Q: What does GGA-PBEsol give for InGa5P5As in P3m1 (remark: without LO-TO splitting)?
A: The highest zone-center phonon frequency is 380 cm⁻¹.